DFT results

ordered Zn0.5Hg0.5Se0.5Te0.5 (R3m, no. 160) / DFT-PBEsol / formation energy per atom: -0.29 eV atom⁻¹
6H-SiC / PET-OMAD-S (machine-learned potential) / formation energy per atom: -0.27 eV atom⁻¹; vs measured: formation enthalpy = -65.2 kJ/mol (6H, 298 K)
VNbCN (P3m1, no. 156) / DFT-PBE / formation energy per atom: -0.74 eV atom⁻¹
K4ClF3 (Pm-3m, no. 221) / DFT-PBE / formation energy per atom: -2.45 eV atom⁻¹
W3Ru (Pm-3m, no. 221) / DFT-PBEsol / formation energy per atom: 0.25 eV atom⁻¹
GaBP2 (R3m, no. 160) / DFT (r2SCAN) (remark: doubtful: it includes the strain energy of another functional's geometry) / formation energy per atom: -0.23 eV atom⁻¹
VFeSb (F-43m, no. 216) / TPSS / formation energy per atom: -0.18 eV atom⁻¹
TaNbC (P3m1) / DFT (LDA) / formation energy per atom: -0.58 eV atom⁻¹
TaMoC2 (P-3m1) / DFT-PBEsol / formation energy per atom: -0.12 eV atom⁻¹
ordered Ti0.5Hf0.5C (I41/amd, no. 141) / DFT-PBEsol / formation energy per atom: -0.91 eV atom⁻¹
LaLiSi3 (I4mm, no. 107) / DFT-PBE / formation energy per atom: -0.34 eV atom⁻¹
RhCuAl (F-43m, no. 216) / DFT (r2SCAN) / formation energy per atom: -0.12 eV atom⁻¹